Calculated properties

| crystal | space group | case | theory | remark | result |
|---|---|---|---|---|---|
| second transition state in the aqueous cleavage of the B-O bond of B(OH)2-OSi(OH)3 (a cluster model of borosilicate glass) by water | - | 6 further explicit waters, in pure water, associative path; at this point: H transfer | ωB97M-V/SMD//B3LYP-D4 | - | B-O Wiberg bond order (bond to the leaving group) 0.77; intrinsic atomic orbital charge on the central B 0.88 e; intrinsic atomic orbital charge on the leaving O -0.89 e |
| fluorinated monoclinic HfO2(001), with 7.6 bridging F per nm² | - | surface Hf atom (bonded to 4 O and 2 F, and to N of the adsorbate; 1.0 Å below the adsorbate-free surface's top heavy atom) beside intact adsorbed N2H4, coverage 0.95 per nm² | r²SCAN ΔSCF on r²SCAN+rVV10 geometries | its lab check passed, but had no case like this; one of several forms of this termination; the surface is metastable, as it has a lower form; its calibration, in a metal, may not carry over; less sure for a transition metal in a compound | core-level Hf 4f7/2 binding energy (from the vacuum level of the adsorbate-free surface, calibrated to one measured line) 22.68 eV |
| the gas-phase addition WOCl4 + H2S → W(OH)(SH)Cl4 | - | - | r²SCAN-D4//ωB97X-D3(BJ) | not checked against measurements | reaction enthalpy at 298 K 39.2 kJ/mol |
| Si₄O₅N₂-on-silicon system with (001) substrate orientation | - | O atom (bonded to 2 Si at 1.65 to 1.67 Å with an angle of 170°; 1.4 Å from the defect's centre; 2.5 Å into the amorphous Si4O5N2 from the interface) at an O vacancy with added F (charge 0; spin moment 1 μB; 2.1 Å into the amorphous Si4O5N2 from the interface) in a stack | HSE06 ΔSCF | atoms' shifts narrowly missed their lab check; one small model of the interface; the mean of any spin-split line | core-level O 1s binding-energy shift (relative to the mean line inside the amorphous Si4O5N2 without the defect) 0.36 eV |
| La-substituted polar orthorhombic ZrO₂ with La on 6.25% of cation sites and 1.56% of the O sites vacant to compensate it | - | (111) film, 0% biaxial strain, Zr₃₀La₂O₆₃ SQS cell, homogeneous polarization switching via Pbcm with O crossing the cation planes | r²SCAN+rVV10 | this method missed its lab check; real films switch at far lower fields | intrinsic coercive field from the path's steepest slope (forward) 14.8 MV/cm; intrinsic coercive field from the path's steepest slope (backward) 13.8 MV/cm |
| gaseous Ir(acac) | - | name: (acetylacetonato)iridium | G0W0@ωB97X-D3(BJ)//ωB97X-D3(BJ) | not checked against measurements | binding energy of occupied level 7 (counted from the highest, with levels of like energy grouped) 11.9 eV; binding energy of occupied level 8 (counted from the highest, with levels of like energy grouped) 13.2 eV; binding energy of occupied level 9 (counted from the highest, with levels of like energy grouped) 13.5 eV; binding energy of occupied level 10 (counted from the highest, with levels of like energy grouped) 14.1 eV; binding energy of occupied level 11 (counted from the highest, with levels of like energy grouped) 14.4 eV; binding energy of occupied level 12 (counted from the highest, with levels of like energy grouped) 14.4 eV |
| substitutional Hf at the Si site near the interface between SiO₂ and the polar faces of 4H-SiC | - | 2.5 Å into the amorphous SiO2 from interface 2, the C face, (000-1), of 4H-SiC against SiO2, at a site bonded to 1 C + 3 O, Fermi level at the VBM of 4H-SiC, against hcp Hf and Si | HSE06 | one site in one model; includes a wider rearrangement of the stack; its rebonding leaves an atom further out short of a bond; a hybrid's energy for a metal is a doubtful reference; not checked against measurements | formation energy (charge +2) -1.39 eV; formation energy (charge +1) -1.43 eV; formation energy (charge 0) 0.25 eV; formation energy (charge -1) 1.58 eV; formation energy (charge -2) 4.11 eV |
| rutile germanium dioxide | P4₂/mnm | Cd(Ge), charge -1, spin 1/2, about D2h symmetry, nucleus: Ge with 6 O at 1.87 to 1.91 Å, 5.76 Å from the atom with the most spin, mean of 2 alike | r²SCAN on HSE06 geometries | the isotropic part lacks core polarization | isotropic ⁷³Ge hyperfine coupling a 0.93 MHz; axial ⁷³Ge hyperfine coupling b (A∥ = a + 2b) -0.02 MHz |